Computed values

Within transition-state theory on rev-vdW-DF2//r²SCAN+rVV10, the reaction RuO4 → RuO3* + O* at a full inhibitor layer of 1-hexyne (bound by BuCCH → C6H9* + ½ H2; 5.6 per nm²) on clean TiN(100) surface (supercell area 1.78 nm², p_gas = 10 Pa) (remark: not checked against measurements; a surface atom is drawn up, over an unknown barrier; from a constrained structure, not a true saddle; its electronic state is in doubt; other bonds change too; the adsorbed precursor is ionized, so this holds only at about one per cell; the inhibitors move aside, over an unknown barrier; the top may be a constrained point on the way into the layer; the top of the way in, as none of the reaction's own was located; with estimated vibrations) is found to have a log10(r_net / s⁻¹) per site at 150 °C, competing reactions neglected of 3.2, a log10(r_net / s⁻¹) per site at 250 °C, competing reactions neglected of 2.7 and a log10(r_net / s⁻¹) per site at 350 °C, competing reactions neglected of 2.4.

The reaction Ru(EtCp)* + H2 → RuH* + EtCpH on amorphous HfO2 surface with an OH density of 6.7 nm⁻² and chemisorbed O-Ru(EtCp)* formed when Ru(EtCp)(dmpd) reacts at O-H* and releases Hdmpd (supercell area 1.19 nm², p_gas = 10 Pa) was studied in transition-state theory on rev-vdW-DF2//r²SCAN+rVV10 (remark: not checked against measurements; from a constrained structure, not a true saddle; one patch of a glass that a learned potential made; the reference surface relaxed to a lower form; with estimated vibrations), where its log10(r_net / s⁻¹) per site at 150 °C, competing reactions neglected equals -27.1, its log10(r_net / s⁻¹) per site at 250 °C, competing reactions neglected equals -20.4, its log10(r_net / s⁻¹) per site at 350 °C, competing reactions neglected equals -15.9 and its log10(r_net / s⁻¹) per site at 450 °C, competing reactions neglected equals -12.7.